DFT results

Task: estimate the PBE result for In3NPAs (space group P3m1).
Answer: lattice constant a 4.046 Å and lattice constant c 10.06 Å